{"compound": "unpassivated, adsorbate-free p(2x2) Ge(100) with asymmetric surface dimers", "system": "reaction SnCl4 → SnCl3* + Cl*, cell footprint 1.28 nm²", "method": "r2SCAN+rVV10", "d(Sn–Ge) of the new bond in the product [Å]": 2.66, "d(Cl–Ge) of the new bond in the product [Å]": 2.21}
{"compound": "otherwise H-terminated Si(001)-(2×1)", "system": "reaction SnH4(g) → SnH3* + H* (dissociative adsorption) at the two atoms of one dimer (bare Ge and bare Ge), cell cross-section 2.36 nm² parallel to the surface", "method": "r2SCAN+rVV10", "d(Sn-Ge) of the new bond, product [Å]": 2.61, "d(H-Ge) of the new bond, product [Å]": 1.54}